DFT results

Ni3Pd11Sb2 in C2/m | r²SCAN | volume 15 Å³/atom
Cu2Ni3S4 in R3m | r²SCAN+rVV10 | enthalpy of formation -0.3 eV/atom
Sr2Zn2TiN4 in P-1 | r²SCAN | volume 15 Å³/atom
FeCoAl3 in Cmmm | r²SCAN | theoretical density 5.39 g cm⁻³ | formation energy with respect to competing phases 19 meV per atom | cohesion energy 4.38 eV/atom | D(E_F) 0.12 per eV per atom
Ti9Rh7Bi8 in F-43m | r²SCAN+rVV10 (remark: the magnetic order is undecided) | magnetization M 0.2 μB/atom
CuMgNiCoSe4 in P2_1/m | r²SCAN+rVV10 | volume 19 Å³/atom
LiV4TlC42S8 in P3 | r²SCAN | theoretical density 2.74 g cm⁻³ | formation energy with respect to competing phases 20 meV per atom | cohesion energy 6.80 eV/atom | D(E_F) 0.07 per eV per atom
Ru2HfGe in Fm-3m | r²SCAN | theoretical density 12.54 g cm⁻³ | formation energy with respect to competing phases -83 meV per atom | cohesion energy 6.40 eV/atom | D(E_F) 0.01 per eV per atom
Cu2CoSe3 in C2/m | r²SCAN+rVV10 | theoretical density 6.41 g cm⁻³ | formation energy with respect to competing phases 148 meV per atom | cohesion energy 3.70 eV/atom | D(E_F) 0.51 per eV per atom
MoAl in P4/nmm, spin-restricted | r²SCAN | enthalpy of formation -0.2 eV/atom
Sm2MgSnO6 in P2_1/c | r²SCAN (remark: 4f moments left out) | magnetization M 0.0 μB/atom
ScVO(PO4) in C2/c | r²SCAN+U | volume 12 Å³/atom
Cu2SiO4 in P2/c | r²SCAN | volume 10 Å³/atom
TaOs in Pm-3m | r²SCAN | magnetization M 0.0 μB/atom
Y2CuO4 in Cmce | HSE06 | magnetization M 0.0 μB/atom
KMnFe4O8 in P2_1/c | r²SCAN+U | magnetization M 0.0 μB/atom
Sc2Ge2Te5 in Pm | r²SCAN+rVV10 | theoretical density 5.61 g cm⁻³ | formation energy with respect to competing phases 57 meV per atom | cohesion energy 4.00 eV/atom
Co4Pd12S7 in I-43m | r²SCAN | volume 15 Å³/atom
Y2ScNi3Si3 in P-6m2 | r²SCAN | enthalpy of formation -0.8 eV/atom
Cd4TeSe3 in Cm | HSE06 | computed band gap 1.3 eV
NaCoTaO4 in P21/c | r²SCAN+U (remark: the magnetic order is undecided) | magnetization M 0.4 μB/atom
Fe8O9(OH)6 in C2 | r²SCAN+U+rVV10 | enthalpy of formation -1.5 eV/atom
MgSiO2(CO3) in P1 | r²SCAN+rVV10 | enthalpy of formation -2.5 eV/atom
copper(II) phosphide in P-3m1 | the learned potential PET-MAD, at its own relaxed structure and not DFT's | volume after relaxation with a machine learning potential 14.47 Å³/atom | MLIP formation energy (MLIP-relaxed structures) -0.044 eV/atom | MLIP energy above competing phases (MLIP-relaxed structures) 69 meV per atom